Simulation summary

With DFT (LDA), we obtain for ZnSb2 [Immm] a near-Fermi-level density of states (DOS, window half-width ≈ 0.2 eV) of 0.534 states/eV per atom.
Calculations on monoclinic ZrTiTe4 [P2/m] with rVV10 (remark: without LO-TO splitting) yield a maximum zone-center phonon frequency (no LO-TO splitting) of 230 1/cm.
With B3LYP, we obtain for monoclinic CaCoS2O8 [C2/m] (remark: without LO-TO splitting) a maximum zone-center phonon frequency (no LO-TO splitting) of 1226 1/cm.
Calculations on trigonal Mg4CdZnO6 [P-3m1] (-2.4% strain along [0001], no Poisson relaxation) with M06-HF yield a theoretical band gap of 11.91 eV.
With SevenNet-0 (machine-learned potential), we obtain for rhombohedral ZnBi2SnO6 [R3] a bulk modulus K of 84 GPa.
With DFT-PBEsol, we obtain for triclinic Cd2MgZn3Te6 [P1] an electron effective mass m* of 0.09 m_e.
With SCAN, we obtain for tetragonal MgVSi [P4/nmm] (external pressure of 4 GPa) a near-Fermi-level density of states (DOS, window half-width ≈ 0.2 eV) of 0.499 states/eV per atom.
With DFT-PBEsol, we obtain for tetragonal Zr2VIn [P4/mmm] a frequency of the lowest Γ-point optical mode (negative values denote imaginary frequencies) of 130.7 1/cm.
With EAM (force field), we obtain for trigonal AgCu3Al2 [P3m1] a frequency of the lowest Γ-point optical mode (negative values denote imaginary frequencies) of 43.11 1/cm.
With DFT-PBEsol, we obtain for Ca2SnF8 [C2/m] an electron effective mass m* of 0.76 m_e.
With DFT-HSE06, we obtain for Ta4W2Ru3 [P-3m1] (remark: doubtful: it includes the strain energy of another functional's geometry) a heat of formation of -0.22 eV per atom.
Calculations on rhombohedral BaB2ZrO6 [R-3] with DFT-r2SCAN yield a frequency of the lowest Γ-point optical mode (negative values denote imaginary frequencies) of 74.80 1/cm, an average ε_∞ of 3.276, a directionally averaged long-wavelength refractive index of 1.810 and a refractive index difference n_e − n_o of -0.146.